{"formula": "luzonite Ga3AlAs4", "sg": "P-43m", "case": "Li on Ga's site, an ordered alloy", "xc": "DD-RSH-CAM", "remark": "may be too deep", "(0/1-) level relative to the valence band maximum [eV]": 0.21, "(0/1-) level's depth below the conduction band minimum [eV]": 1.68, "(1-/2-) level relative to the valence band maximum [eV]": 0.56, "(1-/2-) level's depth below the conduction band minimum [eV]": 1.33}
{"formula": "Al7BN8", "sg": "Cm", "case": "Ni atom occupying a B lattice site (Ni(B)), alloy with an ordered atomic arrangement", "xc": "DFT-HSE06", "remark": "less sure for a partly filled d or f shell; the host's gap may be too narrow; this method missed its lab check", "(0/1-) level relative to the valence band maximum [eV]": 1.61, "(0/1-) level's depth below the conduction band minimum [eV]": 3.44, "(1-/2-) level relative to the valence band maximum [eV]": 4.16, "(1-/2-) level's depth below the conduction band minimum [eV]": 0.88}
{"formula": "beta-silicon nitride", "case": "C-C pair (C(Si)–C(Si)), ground-state structure at each charge state q", "xc": "DD-r²SCAN", "remark": "the pair may not be bound; its two charges lie on unlike sites or axes; not checked against measurements", "(0/2-) level relative to the valence band maximum [eV]": 3.76, "pressure coefficient of ε(0/-2) − EV [meV/GPa]": 7, "pressure coefficient of the depth of the (0/-2) charge transition level below the conduction band edge [meV/GPa]": 7}
{"formula": "HZO (HfZrO4)", "sg": "P2_1", "case": "Re atom occupying a Zr lattice site (Re(Zr)), alloy with an ordered atomic arrangement", "xc": "G0W0@r²SCAN + r²SCAN relaxation energies", "remark": "spin-orbit coupling matters here, and is left out; less sure for a partly filled d or f shell; a charge may not be stable; the host's gap may be too narrow; not converged with the cell's size; not checked against measurements", "(2-/3-) level relative to the valence band maximum [eV]": 4.87}
{"formula": "wurtzite ZnO", "sg": "P63mc", "case": "Mo on Zn's site, net spin 1 μB at charge +3 and 2 μB at charge +2", "xc": "DD-r²SCAN", "(3+/2+) level relative to the valence band maximum [eV]": 1.35, "(3+/2+) level's depth below the conduction band minimum [eV]": 2.00}
{"formula": "anatase titanium dioxide", "case": "Cr atom occupying a Ti lattice site (Cr(Ti)), total magnetic moment 2 μB for q = +2 and 1 μB for q = +1", "xc": "HISS", "remark": "the same atoms are lower as another defect; the spin is unsure; the host itself traps this carrier about as well; this method missed its lab check", "(2+/1+) level relative to the valence band maximum [eV]": 1.28, "(2+/1+) level's depth below the conduction band minimum [eV]": 3.19}
{"formula": "monoclinic hafnium oxide", "case": "Ti-Li pair (Ti(Hf)–Li(i)), total magnetic moment 1 μB for q = 0 and 2 μB for q = -1", "xc": "DFT-HSE06", "(0/1-) level relative to the valence band maximum [eV]": 4.90, "(0/1-) level's depth below the conduction band minimum [eV]": 0.82}
{"formula": "bixbyite indium oxide", "case": "Co atom occupying an In lattice site (Co(In)), In site with 6 O ligands, mean bond length 2.18 Å, net spin moment 1 μB when the charge is +1 and 2 μB when it is 0, metastable geometry at charge 0", "xc": "DFT-HSE06", "remark": "a lower electronic state was found", "(1+/0) level relative to the valence band maximum [eV]": 1.19, "(1+/0) level's depth below the conduction band minimum [eV]": 1.41}
{"formula": "B3 aluminum antimonide", "case": "Nb atom occupying an Al lattice site (Nb(Al))", "xc": "DD-RSH-CAM", "remark": "spin-orbit coupling matters here, and is left out; less sure for a partly filled d or f shell", "(0/1-) level relative to the valence band maximum [eV]": 1.35, "(0/1-) level's depth below the conduction band minimum [eV]": 0.44}
{"formula": "cubic La2O3", "sg": "Ia-3", "case": "Al on La's site, on the 24d site with 6 O neighbours at a mean 2.45 Å", "xc": "r²SCAN with HSE06 band edges", "remark": "r2SCAN misplaces the host's 4f levels; a charge may not be stable; the host's gap may be too narrow", "(1-/2-) level relative to the valence band maximum [eV]": 4.81, "(1-/2-) level's depth below the conduction band minimum [eV]": 0.11}
{"formula": "rhombohedral bismuth telluride", "sg": "R-3m", "case": "interstitial Mo (Mo(i))", "xc": "DFT-HSE06", "remark": "a lower state may be missing; spin-orbit coupling matters here, and is left out; a less sure level; less sure for a partly filled d or f shell; this method missed its lab check", "(3+/1+) level relative to the valence band maximum [eV]": 0.83, "(3+/1+) level's depth below the conduction band minimum [eV]": 0.03, "(1+/0) level relative to the valence band maximum [eV]": 0.84, "(1+/0) level's depth below the conduction band minimum [eV]": 0.03}
{"formula": "monoclinic zirconia", "case": "Al-Cl pair (Al(Zr)–Cl(O)), ground-state structure at each charge state q", "xc": "HSEsol", "remark": "not checked against measurements", "(0/1-) level relative to the valence band maximum [eV]": 5.12, "pressure coefficient of ε(0/-1) − EV [meV/GPa]": 20, "pressure coefficient of the depth of the (0/-1) charge transition level below the conduction band edge [meV/GPa]": -13}